Calculations on the aqueous reaction HCl + InCl2(PH2)(H2O) → PH3 + InCl3(H2O) (undissociated molecules at 1 mol/L in pure water, no explicit solvent) with ωB97M-V/C-PCM//B3LYP-D4 (remark: checked against only a few measurements) yield a Gibbs free energy of reaction at 25 °C of -46.0 kJ mol⁻¹.
Calculations on the reaction SiF3(NHSiH3) + H2O → SiH3(NH2) + SiF3(OH) in aqueous solution (undissociated solutes at 1 mol L⁻¹ in pure water, no explicit solvent molecules) with PBE0-D3(BJ)/SMD//B3LYP-D4 (remark: checked against only a few measurements) yield a Gibbs free energy of reaction at 25 °C of -28.5 kJ mol⁻¹.
With r2SCAN-D4/SMD//B3LYP-D4, we obtain for the aqueous reaction NH3 + Ga(OH)2(NHGa(OH)2(H2O))(H2O) → Ga(OH)2(NH2)(H2O) + Ga(OH)2(NH2)(H2O) (undissociated solutes at 1 mol L⁻¹ in pure water, no explicit solvent molecules) (remark: checked against only a few measurements) a Gibbs free energy of reaction at 25 °C of -49.0 kJ mol⁻¹.
Calculations on the aqueous reaction HF + GaCl2(AsH2)(H2O) → AsH3 + GaFCl2(H2O) (undissociated molecules at 1 mol/L in pure water, no explicit solvent) with ωB97M-V/SMD//B3LYP-D4 (remark: checked against only a few measurements; the continuum hydrates HF too weakly) yield a Gibbs free energy of reaction at 25 °C of -31.0 kJ mol⁻¹ and an E_el(products) − E_el(reactants) of -20.0 kJ mol⁻¹.
Calculations on the aqueous reaction CH3C(O)OOH + SiF2(OH)(SiH3) → CH3COOH + SiF2(OH)(OSiH3) (undissociated molecules at 1 mol/L in pure water, no explicit solvent) with DLPNO-CCSD(T)/CBS//B3LYP-D4 plus ωB97M-V/SMD solvation (remark: checked against only a few measurements) yield a Gibbs free energy of reaction at 25 °C of -551.8 kJ mol⁻¹.
With r2SCAN-D4/SMD//B3LYP-D4, we obtain for the reaction H2O2 + GeF3(SiH3) → H2O + GeF3(OSiH3) in aqueous solution (undissociated solutes at 1 mol L⁻¹ in pure water, no explicit solvent molecules) (remark: checked against only a few measurements) a Gibbs free energy of reaction at 25 °C of -396.6 kJ mol⁻¹.
Calculations on the reaction HF + SiH(SiH3)2(OSiH3) → SiHF(SiH3)(OSiH3) + SiH4 in aqueous solution (undissociated solutes at 1 mol L⁻¹ in pure water, no explicit solvent molecules) with ωB97M-V/SMD//B3LYP-D4 (remark: checked against only a few measurements; the continuum hydrates HF too weakly) yield a Gibbs free energy of reaction at 25 °C of -142.1 kJ mol⁻¹ and an E_el(products) − E_el(reactants) of -136.5 kJ mol⁻¹.
With ωB97M-V/SMD//B3LYP-D4, we obtain for the aqueous reaction HF + Si(NH2)(NHSiH3)3 → SiF(NHSiH3)3 + NH3 (undissociated molecules at 1 mol/L in pure water, no explicit solvent) (remark: checked against only a few measurements; the continuum hydrates HF too weakly) a Gibbs free energy of reaction at 25 °C of -90.6 kJ mol⁻¹ and an E_el(products) − E_el(reactants) of -89.8 kJ mol⁻¹.
With DLPNO-CCSD(T)/CBS//B3LYP-D4 plus ωB97M-V/SMD solvation, we obtain for the reaction H2O + SiH(OH)(SiH3)2 → Si(OH)2(SiH3)2 + H2 in aqueous solution (undissociated solutes at 1 mol L⁻¹ in pure water, no explicit solvent molecules) (remark: checked against only a few measurements) a Gibbs free energy of reaction at 25 °C of -71.4 kJ mol⁻¹.
Calculations on the aqueous reaction H2O2 + H8Si4 (SMILES [SiH2]1[SiH2][SiH2][SiH2]1) → H2O + H8OSi4 (SMILES O1[SiH2][SiH2][SiH2][SiH2]1) (undissociated solutes at 1 mol L⁻¹ in pure water, no explicit solvent molecules) with DLPNO-CCSD(T)/CBS//B3LYP-D4 plus ωB97M-V/SMD solvation (remark: checked against only a few measurements) yield a Gibbs free energy of reaction at 25 °C of -527.1 kJ mol⁻¹.
With ωB97M-V/C-PCM//B3LYP-D4, we obtain for the aqueous reaction HF + [BF3(OH)]⁻ → [BF4]⁻ + H2O (undissociated molecules at 1 mol/L in pure water, no explicit solvent) (remark: ωB97M-V favors borates' fluorination far too much, to judge by measurements) a Gibbs free energy of reaction at 25 °C of -50.6 kJ mol⁻¹.
With ωB97M-V/SMD//B3LYP-D4, we obtain for the reaction NH2OH + SiH(SiH3)3 → SiH(ONH2)(SiH3)2 + SiH4 in aqueous solution (undissociated solutes at 1 mol L⁻¹ in pure water, no explicit solvent molecules) (remark: checked against only a few measurements) a Gibbs free energy of reaction at 25 °C of -53.5 kJ mol⁻¹ and an E_el(products) − E_el(reactants) of -47.6 kJ mol⁻¹.
With ωB97M-V/C-PCM//B3LYP-D4, we obtain for the aqueous reaction H2O + H16GeSi9 (SMILES [SiH2]1[SiH]2[SiH2][SiH]3[SiH2][SiH]1[SiH2][GeH]([SiH2]2)[SiH2]3) → H18GeOSi9 (SMILES [OH][GeH]1[SiH2][SiH]2[SiH2][SiH]([SiH3])[SiH2][SiH]([SiH2]2)[SiH2]1) (undissociated solutes at 1 mol L⁻¹ in pure water, no explicit solvent molecules) (remark: checked against only a few measurements) a Gibbs free energy of reaction at 25 °C of 42.7 kJ mol⁻¹.
With DLPNO-CCSD(T)/CBS//B3LYP-D4 plus ωB97M-V/SMD solvation, we obtain for the reaction SiF3(CH3) + H2O2 → SiF3(OCH3) + H2O in aqueous solution (undissociated solutes at 1 mol L⁻¹ in pure water, no explicit solvent molecules) (remark: checked against only a few measurements) a Gibbs free energy of reaction at 25 °C of -318.5 kJ mol⁻¹.
With ωB97M-V/C-PCM//B3LYP-D4, we obtain for the aqueous reaction Br2 + GaCl2(AsH2)(H2O) → AsH2Br + GaBrCl2(H2O) (undissociated molecules at 1 mol/L in pure water, no explicit solvent) (remark: checked against only a few measurements) a Gibbs free energy of reaction at 25 °C of -194.5 kJ mol⁻¹.
With r2SCAN-D4/SMD//B3LYP-D4, we obtain for the aqueous reaction H2O + H14Si9 (SMILES [SiH2]1[SiH]2[SiH2][SiH]3[SiH2][SiH]1[SiH2][SiH]3[SiH2]2) → H16OSi9 (SMILES O[SiH]1[SiH2][SiH]2[SiH2][SiH]([SiH3])[SiH2][SiH]1[SiH2]2) (undissociated solutes at 1 mol L⁻¹ in pure water, no explicit solvent molecules) (remark: checked against only a few measurements) a Gibbs free energy of reaction at 25 °C of -33.9 kJ mol⁻¹.